At the r²SCAN level, a 4H-SiC channel with an amorphous Sc₀.₈Zr₀.₂O₁.₆ dielectric (remark: a learned potential made the glass) shows an insulator density of 4.00 g/cm³ and an insulator's optical permittivity of 4.21.